Calculated properties

When the second transition state in the aqueous cleavage of the Si-O bond of Si(CH3)2(OSi(CH3)3)-OSi(CH3)3 by OH⁻ (3 further explicit waters, etchant at 1 mol/L, associative path; at this point: Si-O breaks) is calculated with ωB97M-V/SMD//B3LYP-D4, the Si-O Wiberg bond order (bond to the leaving group) is 0.24, the intrinsic atomic orbital charge on the central Si is 1.65 e and the intrinsic atomic orbital charge on the leaving O is -1.03 e.
We ran ωB97M-V/SMD//B3LYP-D4 on the second transition state in the aqueous cleavage of the Si-O bond of SiH(OH)2-OSiH3 (a cluster model of hydrogen silsesquioxane) by F⁻ (3 further explicit waters, etchant at 1 mol/L, associative path; at this point: Si-O breaks) and found that its Si-O Wiberg bond order (bond to the leaving group) is 0.17, its intrinsic atomic orbital charge on the central Si is 1.72 e and its intrinsic atomic orbital charge on the leaving O is -1.04 e.
We ran ωB97M-V/SMD//B3LYP-D4 on the second transition state for HF-assisted hydrolysis of the Si–O bond in the SiO2 cluster model Si(OSiH3)F2-OSiH3 in aqueous solution (3 further explicit waters, etchant at 1 mol/L, associative path; at this point: 2 H transfers) and found that its Si-O Wiberg bond order (bond to the leaving group) is 0.69, its intrinsic atomic orbital charge on the central Si is 1.95 e and its intrinsic atomic orbital charge on the leaving O is -1.02 e.
We ran ωB97M-V/SMD//B3LYP-D4 on the first intermediate in the aqueous cleavage of the Si-O bond of SiF3-OSiH3 (a cluster model of SiO2) by two HF (3 further explicit waters, etchant at 1 mol/L, its parts already together, associative path; at this point: adduct) and found that its Si-O Wiberg bond order (bond to the leaving group) is 0.67, its intrinsic atomic orbital charge on the central Si is 2.05 e and its intrinsic atomic orbital charge on the leaving O is -1.01 e.
When the fourth transition state in the aqueous cleavage of the Si-O bond of SiF3-OSi(OH)F2 (a cluster model of SiO2) by OH⁻ (3 further explicit waters, etchant at 1 mol/L, associative path; at this point: Si-O breaks and 3 H transfers) is calculated with ωB97M-V/SMD//B3LYP-D4, the Si-O Wiberg bond order (bond to the leaving group) is 0.34, the intrinsic atomic orbital charge on the central Si is 1.94 e and the intrinsic atomic orbital charge on the leaving O is -0.93 e.
We ran ωB97M-V/SMD//B3LYP-D4 on the third transition state in the aqueous cleavage of the Si-O bond of SiF3-OH by acid hydrolysis with H3O⁺ (3 further explicit waters, etchant at 1 mol/L, associative path; at this point: Si-O breaks) and found that its Si-O Wiberg bond order (bond to the leaving group) is 0.23, its intrinsic atomic orbital charge on the central Si is 2.08 e and its intrinsic atomic orbital charge on the leaving O is -0.69 e.
We ran ωB97M-V/SMD//B3LYP-D4 on the third intermediate in the aqueous cleavage of the Si-O bond of Si(OSiH3)(OH)F-OSiH3 (a cluster model of SiO2) by water (helped by H3PO4) (3 further explicit waters, etchant at 1 mol/L, associative path; at this point: adduct) and found that its Si-O Wiberg bond order (bond to the leaving group) is 0.38, its intrinsic atomic orbital charge on the central Si is 1.92 e and its intrinsic atomic orbital charge on the leaving O is -0.84 e.
When the second transition state in the aqueous cleavage of the Si-O bond of SiH-O at a corner of the cage Si4O6, whose other corners bear H (a cluster model of hydrogen silsesquioxane) by HF2⁻ (3 further explicit waters, etchant at 1 mol/L, associative path; at this point: Si-O breaks) is calculated with ωB97M-V/SMD//B3LYP-D4, the Si-O Wiberg bond order (bond to the leaving group) is 0.26, the intrinsic atomic orbital charge on the central Si is 1.66 e and the intrinsic atomic orbital charge on the leaving O is -1.02 e.